DFT results

rubidium potassium manganese chloride (Rb2KMnCl5) (space group P4/mmm, tetragonal) by r2SCAN+rVV10 -> E_f -2.10 eV/atom
Cs2SiTe3 (space group C2/m, monoclinic) by r2SCAN+rVV10 -> E_f -0.84 eV/atom
chromium tungsten nitride (Cr2W2N5) (space group I4/mmm, tetragonal) by r²SCAN -> E_f -0.57 eV/atom
SrCaZnIn7 (space group P4mm) by r²SCAN -> E_f -0.36 eV/atom
potassium mercury arsenide (KHgAs) (space group P63/mmc, hexagonal) by GGA-PBE -> E_f -0.37 eV/atom
rubidium sodium molybdenum chloride (Rb2NaMoCl6) (space group P-6m2, hexagonal) by r²SCAN -> E_f -1.82 eV/atom
vanadium nickel silicide (VNiSi) (space group Pnma, orthorhombic) by r²SCAN -> E_f -0.62 eV/atom
ordered Na0.75Li1.25FeO3 (space group C2, monoclinic) by r2SCAN+U -> E_f -1.77 eV/atom
manganese dioxide (MnO2) (space group I4/m, tetragonal) by r2SCANh -> E_f -1.90 eV/atom [measured: MnO2 (phase not stated): formation enthalpy = -518.9 kJ/mol]
cesium potassium nickel oxide (Cs2KNiO3) (space group P21/m, monoclinic) by r²SCAN -> E_f -1.28 eV/atom
AgMnCl4 (space group P21/c) by r2SCAN+U+rVV10 -> E_f -1.05 eV/atom
LaCeFe2O6 (space group Pmc21) by HSE -> E_f -2.74 eV/atom
lithium vanadium oxide (LiV4O5) (space group I4/m, tetragonal) by r2SCAN+U -> E_f -2.28 eV/atom
strontium lanthanum fluoride (SrLaF5) (space group I41md, tetragonal) by r²SCAN -> E_f -4.36 eV/atom
Cs2SnI2Br4 (space group I4/mmm, tetragonal) by HSEsol -> E_f -1.26 eV/atom
Ti8FeRh3 intermetallic (space group P4/mmm, tetragonal) by r²SCAN -> E_f -0.52 eV/atom